rutile TiO2 with 1 Bi_Ti and 1 H_i per 16-f.u. cell, lowest in energy of the arrangements tried, relaxed to σ_ij = 0, P1 space group, indexed on the ideal rutile cell with a ≤ b
functional: DFT (LDA)
remark: not checked against measurements; the rutile cell can't hold a distortion that may lower it; functionals disagree on how polar it is; undoped rutile TiO2 comes out much too soft; includes local shifts around the defects
site-averaged Ti polar displacement δ_a: 0.014 Å
average Ti polar off-centering along b: 0.012 Å
c component of the average Ti polar displacement: 0.012 Å

TiO2:Ta,Li (rutile, 3 Ta_Ti + 1 Li_Ti in 16 f.u.), most stable configuration found, cell and ions fully relaxed, Cm symmetry, ideal rutile axes (a ≤ b)
functional: r2SCAN+rVV10
remark: not checked against measurements; the rutile cell can't hold a distortion that may lower it; functionals disagree on how polar it is; undoped rutile TiO2 comes out much too soft; includes local shifts around the defects
site-averaged Ti polar displacement δ_a: 0.009 Å
average Ti polar off-centering along b: 0.009 Å
c component of the average Ti polar displacement: 0.022 Å

Ruddlesden-Popper Sr5Ti4O13 with 1 La for Sr and 1 Na for Sr in 2 formula units, lowest arrangement found, stress-free, space group C2, the ideal Ruddlesden-Popper cell's axes a ≤ b
functional: DFT (LDA)
remark: not checked against measurements; functionals disagree on whether it's polar; its symmetry isn't settled; includes local shifts around the defects
site-averaged Ti polar displacement δ_a: 0.000 Å
average Ti polar off-centering along b: 0.000 Å
c component of the average Ti polar displacement: 0.046 Å

perovskite BaTiO3 with 1 Ba replaced by Ca and 1 Ti by Hf in a supercell of 8 formula units, one special quasirandom structure relaxed to zero stress, space group R3m, pseudocubic a ≤ b ≤ c
functional: DFT-PBEsol
remark: not checked against measurements; includes local shifts around the defects
site-averaged Ti polar displacement δ_a: 0.105 Å
average Ti polar off-centering along b: 0.105 Å
c component of the average Ti polar displacement: 0.105 Å

B-doped rutile TiO2 (3 B on Ti sites and 1 on interstitial sites per 12 f.u.), lowest in energy of the arrangements tried, relaxed to σ_ij = 0, P1 space group, indexed on the ideal rutile cell with a ≤ b
functional: DFT (LDA)
remark: not checked against measurements; the rutile cell is partly reconstructed; the rutile cell can't hold a distortion that may lower it; undoped rutile TiO2 comes out much too soft; includes local shifts around the defects
site-averaged Ti polar displacement δ_a: 0.014 Å
average Ti polar off-centering along b: 0.001 Å
c component of the average Ti polar displacement: 0.029 Å

perovskite SrTiO3 with 2 Ba for Sr and 2 Hf for Ti in 8 formula units, one quasi-random cell, stress-free, space group Cc, pseudocubic axes a ≤ b ≤ c
functional: DFT (LDA)
remark: not checked against measurements; omits the quantum motion that keeps real SrTiO3 non-polar; includes local shifts around the defects
site-averaged Ti polar displacement δ_a: 0.051 Å
average Ti polar off-centering along b: 0.051 Å
c component of the average Ti polar displacement: 0.109 Å

perovskite CaTiO3 with 6 Pb for Ca in 8 formula units, one quasi-random cell, stress-free, space group Pmm2, pseudocubic axes a ≤ b ≤ c
functional: DFT-PBEsol
remark: not checked against measurements; functionals give different forms of the perovskite cell; includes local shifts around the defects
site-averaged Ti polar displacement δ_a: 0.000 Å
average Ti polar off-centering along b: 0.000 Å
c component of the average Ti polar displacement: 0.436 Å

oxygen-deficient In-doped rutile TiO2 (2 Ti-site In and 1 O vacancy in 24 f.u.), lowest in energy of the arrangements tried, relaxed to σ_ij = 0, P1 space group, indexed on the ideal rutile cell with a ≤ b
functional: r2SCAN+rVV10
remark: not checked against measurements; the rutile cell can't hold a distortion that may lower it; undoped rutile TiO2 comes out much too soft; includes local shifts around the defects
site-averaged Ti polar displacement δ_a: 0.003 Å
average Ti polar off-centering along b: 0.004 Å
c component of the average Ti polar displacement: 0.007 Å

Pb-substituted perovskite SrTiO3 (1 Pb on Sr sites per 8 formula units), stress-free, space group R3, pseudocubic axes a ≤ b ≤ c
functional: DFT-PBEsol
remark: not checked against measurements; omits the quantum motion that keeps real SrTiO3 non-polar; includes local shifts around the defects
site-averaged Ti polar displacement δ_a: 0.065 Å
average Ti polar off-centering along b: 0.065 Å
c component of the average Ti polar displacement: 0.065 Å

perovskite CaTiO3 with 1 Ca replaced by Nd and 1 Ti by Al in a supercell of 8 formula units, P1, one SQS, σ_ij = 0, pseudocubic frame with a ≤ b ≤ c
functional: DFT (LDA)
remark: not checked against measurements; the perovskite cell's tilts and polarity may come from its cation order; includes local shifts around the defects
site-averaged Ti polar displacement δ_a: 0.003 Å
average Ti polar off-centering along b: 0.000 Å
c component of the average Ti polar displacement: 0.016 Å

Al/Nb-substituted BaTiO3 in the perovskite structure (1 Ti-site Al and 1 Ti-site Nb per 8 f.u.), stress-free monoclinic Cm phase, most stable ordering found, pseudocubic frame with a ≤ b ≤ c
functional: DFT (LDA)
remark: not checked against measurements; includes local shifts around the defects
site-averaged Ti polar displacement δ_a: 0.064 Å
average Ti polar off-centering along b: 0.046 Å
c component of the average Ti polar displacement: 0.046 Å

perovskite BaTiO3 where K substitutes for 4 Ba and Ta substitutes for 4 Ti, per 8 formula units, stress-free SQS, single configuration, sp. gr. Cc, pseudocubic c ≥ b ≥ a
functional: DFT-PBEsol
remark: not checked against measurements; includes local shifts around the defects
site-averaged Ti polar displacement δ_a: 0.037 Å
average Ti polar off-centering along b: 0.114 Å
c component of the average Ti polar displacement: 0.114 Å